C16H12CdCl2N4O2 [C2/c], (10-1) facet, outermost layer H, subsurface H (out of CH), half a layer of C, C (out of CH), H (out of CH), half a layer of C, C (out of CH), H and C by r2SCAN+rVV10 => bulk CBM minus lowest unoccupied surface-state energy 0.11 eV, half the trace of the surface stress tensor (tensile positive) 0.0 N/m
ZnO [P63mc], Pm on Zn's site, site 2b at 1/3 2/3 0.17 by r2SCAN with HSE06 band edges (remark: 4f levels left out) => (+1/0) CTL above the VBM 2.41 eV, (+1/0) CTL below the CBM 0.03 eV
CrO3 [Ama2], V_Cr defect, Δμ from equilibrium with the host's decomposition products by r2SCAN+rVV10 with HSE06 band edges => formation energy for EF in the middle of the band gap 2.25 eV
Ba2YAlSe5 [P-1], Mg_Y defect by r2SCAN+rVV10 with HSE06 band edges => (+1/0) CTL above the VBM 0.43 eV, (+1/0) CTL below the CBM 2.10 eV, (0/−1) CTL above the VBM 0.52 eV, (0/−1) CTL below the CBM 2.01 eV
MnFe6Ga6 [Immm], magnesium dissolved at low concentration by DFT (r2SCAN) (remark: it replaces Mn) => enthalpy of solution at saturation 0.12 eV, solute relaxation volume 2.5 Å³ per solute atom
Bi2GeS4 [R-3m], V_Ge[0] defect, Ge-rich chemical potentials by r2SCAN+rVV10 => formation energy before geometry optimization 1.67 eV, change in net magnetic moment 0.0 μB
ordered Cd0.2Zn0.8Se [I-4m2], Se_Zn defect, atomic position 4e: 0, 0, 0.2 by r2SCAN with HSE06 band edges (remark: further charges may be stable) => unpaired electron count at charge +2 0.00, unpaired electron count at charge +1 1, unpaired electron count at charge 0 0.00, unpaired electron count at charge -2 0.00
Ta3Sn [Pm-3n], V_Ta[0] defect, Ta-rich chemical potentials by DFT (r2SCAN) => E_form 2.24 eV
WMo3Se8 [P-6m2], (0001) surface, ending in Se over Mo, Se, Se, Mo, Se, Se and Mo, from the bulk band edges by hybrid DFT (HSE06) => E_vac − E_CBM 3.94 eV
θ-Al2O3, vacancy-assisted diffusion of substitutional S on O sites, q=+2 by hybrid DFT (HSE06) => Em along [0 1 0] 2.29 eV, energy of the highest-lying transition state in which the impurity atom moves 1.40 eV
ordered Hf0.5Zr0.5O2 [Pc], La_Hf-La_Hf associate, chemically ordered alloy by hybrid DFT (HSE06) (remark: La_Hf–La_Hf(-2) can rearrange into a lower defect; La_Hf–La_Hf can rearrange into a lower defect) => μ_spin(q = -2) 0 μB
C15 LaRu2, (111) facet, outermost layer Ru, subsurface La by DFT (r2SCAN) => WF 2.65 eV
SrMg2As2 [P-3m1], V_Mg defect, under the most favorable growth conditions for the defect by r2SCAN+rVV10 with HSE06 band edges => formation energy E_f of the defect with charge -1 for a Fermi level at the top of the valence band 2.68 eV, formation energy E_f of the defect with charge -2 for a Fermi level at the top of the valence band 3.22 eV
tungstenite (WS2) [P63/mmc], Ta_W-C_S associate by hybrid DFT (HSE06) (remark: shallow levels aren't counted) => highest thermodynamically stable charge state -1 e, q_min (most negative stable charge) -2 e
ZrS1.872O0.128 [P-3m1], random alloy by r2SCAN+rVV10 => enthalpy of mixing 8.4 meV atom⁻¹, Ω (regular solution model) 0.209 eV per shared site, density 3.77 g/cm3, relative excess volume V^E/V_Vegard 1.5 %
dehydroxylated pyrophyllite (Al2Si4O11), Al_i defect by hybrid DFT (HSE06) => (+3/+2) CTL above the VBM 1.59 eV, (+3/+2) CTL below the CBM 4.53 eV, (+2/+1) CTL above the VBM 1.68 eV, (+2/+1) CTL below the CBM 4.44 eV, (+1/0) CTL above the VBM 5.10 eV, (+1/0) CTL below the CBM 1.02 eV